CoBiS (space group Pmn2$_{1}$), +2.25% biaxial strain in the (010) plane by r²SCAN -> lattice parameter along the a axis 3.770 Å, unit cell dimension b 4.894 Å, unit-cell parameter c 6.089 Å, volumetric mass density 8.867 g/cm3, average distance from each atom to its closest neighbor 2.410 Å, smallest first-neighbour distance of cobalt 2.320 Å